DFT results

AuPt2Ti (space group P4/mmm) was studied in r2SCAN, where its ρλ along the worst axis equals 26.3 ×10⁻¹⁶ Ω m².

Within r²SCAN+rVV10, ScBiS2 (space group P1) is found to have an average Bi Bader charge of 0.53 e, an average Sc Bader charge of 1.88 e and an average S Bader charge of -1.20 e.

Sn6Ni4Sc (space group I-42m) was studied in r2SCAN, where its average Bader volume of Sc equals 12.9 Å3, its average Bader volume of Ni equals 14.5 Å3 and its average Bader volume of Sn equals 23.0 Å3.

Bi2Cd (space group I4/mmm) was studied in r²SCAN+rVV10, where its formation energy from the elements equals 0.2 eV atom⁻¹.

Within r²SCAN+rVV10, InAg2CsBr6 (space group R3) is found to have an effective mass of conduction electrons within the a–b plane of 0.32 m_0 and an electron effective mass along [001] of 0.46 m_0.

Ni2W3N (space group P4_132) was studied in r2SCAN, where its closest W–N contact distance equals 2.08 angstrom and its distance between nearest nickel atoms equals 2.47 angstrom.

Within r2SCAN, Zn4La2GeSi3 (space group P-4m2) is found to have an ε2 at 3 eV excluding the intraband (Drude) term of 19 and an ε2 at 5 eV excluding the intraband (Drude) term of 7.2.

IrRh3Fe4 (space group Pmmm) was studied in r2SCAN, where its Fe-projected spin moment magnitude from a calculation with spin-orbit coupling equals 3.45 μB, its Rh-projected spin moment magnitude from a calculation with spin-orbit coupling equals 1.15 μB, its Ir-projected spin moment magnitude from a calculation with spin-orbit coupling equals 0.99 μB and its total spin magnetization with SOC equals 17.84 μB per formula unit.

Within r2SCAN, Zr2Co3Al (space group P63/mmc) is found to have a real part of the relative permittivity at 633 nm of -2.3 and an imaginary part of the dielectric function at 633 nm of 28.

CoNi2B (space group Cmcm) was studied in r2SCAN, where its occupation n_3d per Co atom equals 7.7, its centroid of the occupied Co 3d PDOS (EF = 0) equals -2.76 eV, its occupation n_3d per Ni atom equals 8.8, its centroid of the occupied Ni 3d PDOS (EF = 0) equals -2.40 eV, its occupation n_2p per B atom equals 2.8 and its centroid of the occupied B 2p PDOS (EF = 0) equals -5.00 eV.

ZnIn2Te2Se2 (space group P1) was studied in r²SCAN+rVV10, where its effective electron mass at 6° to the [01−1] direction equals 0.12 m_0, its conduction-band effective mass at 13° from the a axis equals 0.14 m_0 and its effective electron mass at 21° to the [111] direction equals 0.19 m_0.

Cu3TeO3Cl3 (space group P-1) was studied in r2SCAN, where its formation energy from the elements equals -0.8 eV atom⁻¹.

Within r²SCAN+rVV10, La2TeS (space group R-3m) is found to have a DOS at EF of 0.30 per eV per atom.

Within r2SCAN, BiSrBa2O6 (space group R-3) is found to have an occupation n_5p per Ba atom of 5.9, a centroid of the occupied Ba 5p PDOS (EF = 0) of -10.48 eV, an occupation n_6s per Bi atom of 0.9, a centroid of the occupied Bi 6s PDOS (EF = 0) of -7.74 eV, an occupation n_6p per Bi atom of 1.1 and a centroid of the occupied Bi 6p PDOS (EF = 0) of -3.17 eV.

C10H16O5 (space group P2_1) was studied in r²SCAN+rVV10, where its cell volume per atom equals 8 A^3/atom.

Within r²SCAN+rVV10, C16H28N2O4 (space group P-1) is found to have an electron band mass of 40.00 m_0.

Within HSE06, CuRb2SbCl6 (space group Fm-3m) is found to have a computed direct band gap of 2.85 eV, a computed band-gap energy (incl. SOC) of 1.59 eV and a computed minimum direct band gap with spin-orbit coupling of 2.62 eV.

Ir3RhCa2As4 (space group P-4m2) was studied in HSE06, where its computed band-gap energy (incl. SOC) equals 0.00 eV.

Y4AsTeSe2 (space group P2/m) was studied in r²SCAN+rVV10, where its elastic tensor component C11 equals 137 GPa, its elastic tensor component C12 equals 41.4 GPa, its elastic tensor component C13 equals 57.0 GPa, its elastic tensor component C22 equals 137 GPa, its elastic tensor component C23 equals 58.3 GPa and its elastic tensor component C33 equals 118 GPa.

Within r2SCAN, Pt2Ni3 (space group P2_1/m) is found to have a cell volume per atom of 13 A^3/atom.

Within r²SCAN+rVV10, AgBSe2 (space group C2/m) is found to have a closest B–Se contact distance of 1.92 angstrom and a closest Ag–Se contact distance of 2.56 angstrom.

ZnPt2Zr (space group Fm-3m) was studied in r2SCAN, where its DOS at EF equals 0.46 per eV per atom.

CuIr4La2Ge3 (space group P-4m2) was studied in r2SCAN, where its DOS at EF equals 0.50 per eV per atom.

NiBiAc2O6 (space group C2/m) was studied in r²SCAN+U, where its Ni quadrupolar coupling constant CQ (absolute value) equals 8.83 MHz, its highest Ni NQR frequency equals 4.42 MHz, its Ac-site Vzz equals -25.9 ×10²¹ V/m² and its ηQ(Ac) equals 0.93.

TiMnFr2S4 (space group Fddd) was studied in r²SCAN+rVV10, where its a-axis hole mass mh,a equals 1.0 m_0 and its hole effective mass along b equals 16 m_0.

NpRb6O6 (space group R-3) was studied in r²SCAN+U, where its occupation n_2p per O atom equals 5.0 and its oxygen 2p band centre (filled states only, valence band top at zero) equals -1.25 eV.

Within r2SCAN, ScRh4Zn8 (space group I4/mmm) is found to have a 3d-projected local density of states at the Fermi level per eV per scandium atom of 1.01, a 4d-projected local density of states at the Fermi level per eV per rhodium atom of 0.37 and a 3d-projected local density of states at the Fermi level per eV per zinc atom of 0.011.

Within r2SCAN, CaZn2GaAl (space group I-4m2) is found to have an average Ca Bader charge of 1.38 e, an average Zn Bader charge of -0.86 e, an average Ga Bader charge of -0.48 e and an average Al Bader charge of 0.82 e.

GaRuMnTa (space group F-43m) was studied in r2SCAN, where its DOS at EF equals 0.49 per eV per atom.

Within r2SCAN, NiTi4N2 (space group Cmcm) is found to have a real part of the relative permittivity at 633 nm of 1.7 and an imaginary part of the dielectric function at 633 nm of 20.

Within r2SCAN, In2AgS4 (space group Fd-3m) is found to have a DOS at EF of 0.99 per eV per atom.

Within r²SCAN+rVV10 shifted to the HSE06 gap, PbGaCl3 (space group C2/m) is found to have a direct absorption edge (α = 1 μm⁻¹) of 3.85 eV, a computed absorption threshold measured from the band-gap energy of 0.19 eV, a direct absorption edge (α = 10 μm⁻¹) of 4.26 eV, an α_direct at λ = 589 nm of 0.00 per μm and an ideal PCE at 0.5 μm absorber thickness (direct transitions only) of 0.2 %.